DFT results

[PBE0] MnO [R-3m], neutral V_{O} defect, biaxial ε_∥ = -3.6% on (0001), 28 atoms/cell: computed width of the largest electronic gap close to E_F = 3.188 eV, computed energy separation between the highest filled and lowest empty states = 3.188 eV, net spin magnetisation per cell = 0.000 μB, max. atomic spin moment m_s = 4.499 μB; vs measured: undoped MnO (Fm-3m): band gap = 3.6 eV (298 K)